Simulation summary

| Crystal | Space group | System | Method | Remark | Result |
|---|---|---|---|---|---|
| Au4In | I4/m | - | HSE | - | density of states within about 0.2 eV of the Fermi level 0.255 states/eV per atom |
| Ta2Co | I4/mcm, tetragonal | +1% biaxial strain in the (110) plane | TM | doubtful: the average over energy may be far from the value at the Fermi level itself, and can even change the other way | density of states within about 0.2 eV of the Fermi level 0.889 states/eV per atom |
| Sr4Au3Sb | I4/mmm, tetragonal | - | LDA (VWN) | - | density of states within about 0.2 eV of the Fermi level 0.568 states/eV per atom |
| Hf3Pt | Pm-3n, cubic | - | LDA | - | density of states within about 0.2 eV of the Fermi level 1.079 states/eV per atom |
| CoNiGeSi3 | R3m | - | rVV10 | - | density of states within about 0.2 eV of the Fermi level 0.194 states/eV per atom |
| Nb3WMo3 | Fmm2 | -2.25% uniaxial strain along [010] | EV93 | - | density of states within about 0.2 eV of the Fermi level 0.607 states/eV per atom |
| LaNiSi | I41md, tetragonal | on the lattice of SmNiSi | HISS | - | density of states within about 0.2 eV of the Fermi level 0.478 states/eV per atom |
| Hf5Mn4Cu | P4/mmm | +2.4% uniaxial strain along [110], other dimensions held | SOGGA | - | density of states within about 0.2 eV of the Fermi level 1.071 states/eV per atom; spin polarisation near the Fermi level -40.71 %; largest spin moment on one atom 0.980 μB |
| CaZnSi | P-6m2, hexagonal | - | WC | - | density of states within about 0.2 eV of the Fermi level 0.426 states/eV per atom; mean Fermi velocity 4.894 10⁵ m/s |
| BaScGeF | P4/nmm, tetragonal | on the lattice of BaAlGeF | WC | - | density of states within about 0.2 eV of the Fermi level 0.489 states/eV per atom |
| CuPS2 | R3m, rhombohedral | - | GGA-PBEsol | - | density of states within about 0.2 eV of the Fermi level 0.245 states/eV per atom; mean Fermi velocity 2.698 10⁵ m/s |
| alpha-elemental chromium | - | +1% biaxial strain in the (001) plane | vdW-DF | - | density of states within about 0.2 eV of the Fermi level 0.704 states/eV per atom; mean Fermi velocity 5.337 10⁵ m/s |
| Hf5AlC2 | P-6m2, hexagonal | - | vdW-DF2 | - | density of states within about 0.2 eV of the Fermi level 0.415 states/eV per atom |
| NbCu | P4/nmm, tetragonal | - | HSE | - | density of states within about 0.2 eV of the Fermi level 0.657 states/eV per atom; mean Fermi velocity 4.566 10⁵ m/s |
| ordered W0.6Mo0.4N | Cm, monoclinic | +1% biaxial strain in the (001) plane | GGA-PBEsol | - | density of states within about 0.2 eV of the Fermi level 0.520 states/eV per atom; energy relative to the unstrained cell 3.955 meV/atom; mean in-plane stress, positive in tension 6.550 GPa |
| Co4RhNi | P-6m2, hexagonal | - | vdW-DF | - | density of states within about 0.2 eV of the Fermi level 0.973 states/eV per atom; spin polarisation near the Fermi level -29.79 %; largest spin moment on one atom 1.679 μB |
| SrPtSn2Ge | I4mm, tetragonal | on the lattice of SrNiSn2Ge | r2SCAN+rVV10 | - | density of states within about 0.2 eV of the Fermi level 0.239 states/eV per atom |
| MoSiC2 | P-4m2, tetragonal | at 5 GPa | AM05 | - | density of states within about 0.2 eV of the Fermi level 0.662 states/eV per atom; mean Fermi velocity 3.987 10⁵ m/s |
| HfIr5Al4 | P4/mmm, tetragonal | +2.25% uniaxial strain along [001] | r²SCAN | - | density of states within about 0.2 eV of the Fermi level 0.178 states/eV per atom; energy relative to the unstrained cell 6.421 meV/atom; uniaxial stress, positive in tension 6.399 GPa |
| UPtGe | P-62m, hexagonal | - | HSE | - | density of states within about 0.2 eV of the Fermi level 0.516 states/eV per atom; spin polarisation near the Fermi level 29.85 %; largest spin moment on one atom 2.080 μB |
| FeMn3Ni3 | R3m, rhombohedral | +0.8% uniaxial strain along [0001] | v2-sregTM | - | density of states within about 0.2 eV of the Fermi level 1.524 states/eV per atom |
| ScNbZr6 | P-6m2 | - | GGA-PBEsol | - | density of states within about 0.2 eV of the Fermi level 1.093 states/eV per atom |
| Zr2NiSbP | P63/mmc | - | vdW-DF3-opt2 | - | density of states within about 0.2 eV of the Fermi level 0.597 states/eV per atom |
| AgIn6Sn | P4/mmm | - | LDA | doubtful | density of states within about 0.2 eV of the Fermi level 0.477 states/eV per atom |